Simulation summary

vdW-DF2 predicts that the (110) surface of La3Ag2Zn [P4/mmm] (10.6 Å film) has a D(E) averaged from about 0.2 eV below to about 0.2 eV above E_F of 1.198 states/eV per atom.
DFT (PBEsol) predicts that PtRu₆(100) [C2/m, #12] (thickness t = 8.8 Å) has a D(E) averaged from about 0.2 eV below to about 0.2 eV above E_F of 1.289 states/eV per atom.
DFT (r2SCAN) gives L12 Cu₃Au(311) (thickness t = 4.5 Å) a D(E) averaged from about 0.2 eV below to about 0.2 eV above E_F of 0.319 states/eV per atom.
hybrid DFT (HSE06) gives Ni₂PdSi₄ [R-3m, #166] a D(E) averaged from about 0.2 eV below to about 0.2 eV above E_F of 0.216 states/eV per atom.
DFT (r2SCAN) gives Al₅CuCo(11-20) [R3m, #160] (thickness t = 7.0 Å) a D(E) averaged from about 0.2 eV below to about 0.2 eV above E_F of 0.375 states/eV per atom, a spin polarization near the Fermi level of -8.01 % and a largest single-site spin moment (m_max) of 1.613 Bohr magnetons.
DFT (PBEsol) predicts that Al₂Au₂MgBa(11-20) [P-3m1, #164] (thickness t = 9.0 Å) has a D(E) averaged from about 0.2 eV below to about 0.2 eV above E_F of 0.466 states/eV per atom.
DFT (r2SCAN) predicts that AuRuTi₂(110) [P4/mmm, #123] (thickness t = 6.4 Å) has a D(E) averaged from about 0.2 eV below to about 0.2 eV above E_F of 0.848 states/eV per atom.
HISS+SOC gives PtRuHfSi₂(100) [I-4m2, #119] (thickness t = 3.9 Å) (remark: doubtful) a D(E) averaged from about 0.2 eV below to about 0.2 eV above E_F of 0.252 states/eV per atom.
hybrid DFT (HSE06) predicts that Mo₃W₂V₃(010) [Immm, #71] (thickness t = 4.4 Å) has a D(E) averaged from about 0.2 eV below to about 0.2 eV above E_F of 0.873 states/eV per atom.
hybrid DFT (HSE06) gives Ni₂BaGe [P6₃/mmc, #194] a D(E) averaged from about 0.2 eV below to about 0.2 eV above E_F of 0.587 states/eV per atom.
HSEsol gives the (10-10) surface of Sr2PtIn6 [P-3m1] (5.7 Å film) (remark: doubtful) a D(E) averaged from about 0.2 eV below to about 0.2 eV above E_F of 0.375 states/eV per atom.
DFT (r2SCAN) predicts that the (101) surface of HfTa4Nb5 [P4/mmm] (6.4 Å film) has a D(E) averaged from about 0.2 eV below to about 0.2 eV above E_F of 1.173 states/eV per atom.
BEEF-vdW predicts that Ga₂Zn₂Pt₂Mg(11-20) [R-3m, #166] (thickness t = 6.5 Å) has a D(E) averaged from about 0.2 eV below to about 0.2 eV above E_F of 0.416 states/eV per atom.
r2SCAN+rVV10 predicts that PdMgSrSi₂(100) [I-4m2, #119] (thickness t = 4.2 Å) (remark: doubtful) has a D(E) averaged from about 0.2 eV below to about 0.2 eV above E_F of 0.507 states/eV per atom.
DFT (r2SCAN) predicts that the (10-10) surface of Zr2VCo3 [P63/mmc] (4.3 Å film) (remark: doubtful) has a D(E) averaged from about 0.2 eV below to about 0.2 eV above E_F of 1.114 states/eV per atom, a spin polarization near the Fermi level of -25.20 % and a largest single-site spin moment (m_max) of 1.674 Bohr magnetons.
DFT (r2SCAN) gives AlCuNiTi(110) [F-43m, #216] (thickness t = 8.3 Å) a D(E) averaged from about 0.2 eV below to about 0.2 eV above E_F of 0.613 states/eV per atom.
SG4 predicts that Mo₂W₃Nb(101) [P4/mmm, #123] (thickness t = 12.0 Å) has a D(E) averaged from about 0.2 eV below to about 0.2 eV above E_F of 0.655 states/eV per atom.
WC gives the (11-20) surface of Ca2NiCu [R3m] (8.1 Å film) a D(E) averaged from about 0.2 eV below to about 0.2 eV above E_F of 0.674 states/eV per atom.
DFT (LDA) predicts that W2Pt3Pd [Pmm2] has a D(E) averaged from about 0.2 eV below to about 0.2 eV above E_F of 0.576 states/eV per atom.
HLE17 gives a (100) film of NiAl2 (about 8 Å thick ({100} on the underlying tetragonal axes)) a D(E) averaged from about 0.2 eV below to about 0.2 eV above E_F of 0.333 states/eV per atom.
WC gives CrMo₄V₈(100) [C2/m, #12] (thickness t = 8.5 Å) a D(E) averaged from about 0.2 eV below to about 0.2 eV above E_F of 1.061 states/eV per atom.
WC predicts that Ru₂Si [C2/m, #12] has a D(E) averaged from about 0.2 eV below to about 0.2 eV above E_F of 0.672 states/eV per atom.
GAM predicts that Heusler InPd₂Dy has a D(E) averaged from about 0.2 eV below to about 0.2 eV above E_F of 3.189 states/eV per atom, an average v_F of 1.313 10⁵ m/s, a spin polarization near the Fermi level of -82.16 % and a largest single-site spin moment (m_max) of 4.466 Bohr magnetons.
DFT (r2SCAN) gives GaPd₂Y(100) [Pnma, #62] (thickness t = 3.6 Å) (remark: doubtful) a D(E) averaged from about 0.2 eV below to about 0.2 eV above E_F of 0.452 states/eV per atom.
HSE12 predicts that CrSi2-type niobium digermanide has a D(E) averaged from about 0.2 eV below to about 0.2 eV above E_F of 0.311 states/eV per atom.
DFT (PBEsol) gives Al₅Ir₄Ti(110) [P4/mmm, #123] (thickness t = 8.3 Å) a D(E) averaged from about 0.2 eV below to about 0.2 eV above E_F of 0.511 states/eV per atom.
DFT (PBEsol) gives Al₃Mo₅(001) [I4/mcm, #140] (thickness t = 6.6 Å) a D(E) averaged from about 0.2 eV below to about 0.2 eV above E_F of 0.762 states/eV per atom.
hybrid DFT (HSE06) gives a (110) film of Zr3Fe2Cu (about 9 Å thick, with Ag for the outermost Cu) a D(E) averaged from about 0.2 eV below to about 0.2 eV above E_F of 0.564 states/eV per atom.
DFT (PBEsol) predicts that Ag₆Au₂Mn(100) [C2/m, #12] (thickness t = 11.7 Å) has a D(E) averaged from about 0.2 eV below to about 0.2 eV above E_F of 0.346 states/eV per atom, a spin polarization near the Fermi level of -20.26 % and a largest single-site spin moment (m_max) of 4.051 Bohr magnetons.
PBEsol+SOC predicts that FeNi₃(110) [P4/mmm, #123] (thickness t = 3.5 Å) has a D(E) averaged from about 0.2 eV below to about 0.2 eV above E_F of 1.376 states/eV per atom, a largest single-site spin moment (m_max) of 2.937 Bohr magnetons and a magnitude of the largest atomic orbital magnetic moment of 0.070 Bohr magnetons.
DFT (PBEsol) predicts that Mo₃N₂(10-11) [R-3c, #167] (thickness t = 6.2 Å) has a D(E) averaged from about 0.2 eV below to about 0.2 eV above E_F of 0.655 states/eV per atom.
DFT (r2SCAN) predicts that CoRu₂Mn₃As₃ [Amm2, #38] has a D(E) averaged from about 0.2 eV below to about 0.2 eV above E_F of 0.418 states/eV per atom, a spin polarization near the Fermi level of -34.51 % and a largest single-site spin moment (m_max) of 3.901 Bohr magnetons.